Q: What does r2SCAN give for YbAgMo2O8 (space group I-4)?
A: The sizes of spin moments (with spin-orbit coupling, Yb) is 0.79 μB and the net spin moment (with spin-orbit coupling) is 0.89 μB per formula unit.